Simulation summary

compound & space group & system & functional & remark & result \\
\hline
tetragonal ZrNiSi & #129 & - & DFT (PBEsol) & - & average volume per atom 15 Å³/atom \\
LaZnGa3 & - & (100)-oriented film, ca. 9 Å thick, outermost gallium exchanged for aluminum & MVS & - & work function Φ 4.2 eV \\
orthorhombic Ba2SiO4 & - & rubidium-on-barium substitution (RbBa) (7-fold site), sublattice concentration 1/8 & DFT (PBEsol) & - & theoretical largest energy gap near the Fermi level 4.786 eV; theoretical electronic gap between occupied and empty levels 0.000 eV \\
trigonal YSc3C2S2 & #156 & neutral antisite carbon on the sulfur sublattice (CS) (next to 3 Sc and 3 Y), periodic cell with 32 atoms & hybrid DFT (HSE06) & - & theoretical electronic gap between occupied and empty levels 0.000 eV \\
orthorhombic AgBi3O4Br2(110) surface & #38 & t_film = 7.8 Å & DFT (r2SCAN) & doubtful: it includes the strain energy of another functional's geometry & surface energy σ 0.6 J m⁻² \\
tetragonal ZrTiO4 & #109 & neutral zirconium vacancy (VZr), periodic cell with 36 atoms & r²SCAN-L & doubtful: the moment doesn't fit the electron count, so bands are partly filled on this k-mesh & net spin magnetization integrated over the cell 3.802 Bohr magnetons; max. atomic spin moment ms 0.807 Bohr magnetons \\
SrSi2-type BaSi2 & - & sulfur-on-silicon substitution (SSi), sublattice concentration 1/32 & DFT (PBEsol) & - & unit-cell edge length a 6.678 Å; average bond length at the dopant site (3 nearest neighbors) 2.745 Å; relative change in volume per atom 0.852 % \\
KNa2Sb & - & (110) film, about 8 Å thick, with In for the outermost Na & hybrid DFT (HSE06) & - & theoretical band gap 0.0 eV \\
rhombohedral Mg2PtGaO6 & #146 & neutral oxygen vacancy (VO) (site 2 of 2), vs. pure elements, 40 atoms/cell & DFT (r2SCAN) & - & energy of formation 2.1 eV \\
tetragonal CoSn2 & #140 & chromium-on-cobalt substitution (CrCo), sublattice concentration 1/8 & PBEsol+DMFT & - & maximum dynamically screened moment of a d shell in the paramagnetic state 3.099 Bohr magnetons; max. d-shell μ_inst 3.439 Bohr magnetons \\
CaFeO3 & Pnma & (100) surface, 10.5 Å film & hybrid DFT (HSE06) & - & net magnetic moment μ 0.8 μB per atom \\
orthorhombic MoIrAl & #74 & - & GAM & - & E_f -0.3 eV atom⁻¹ \\
rhombohedral RbSbTe2(11-20) surface & #160 & t_film = 4.4 Å & DFT (r2SCAN) & - & ionization energy 4.2 eV \\
triclinic LaAu10Ag2 & #2 & neutral silver vacancy (VAg) (site 2 of 2), periodic cell with 26 atoms & DFT (r2SCAN) & - & density of states within about 0.4 eV of the Fermi energy 0.273 states/eV per atom \\
VGeSb & - & (100)-oriented film, film thickness ~7 Å, plane indexed on the ordered lattice, Ta replacing the outermost V atoms & hybrid DFT (HSE06) & - & work function Φ 4.3 eV \\
tetragonal TaNiGa(110) surface & #107 & t_film = 12.1 Å & DFT (PBEsol) & - & work function Φ 4.4 eV \\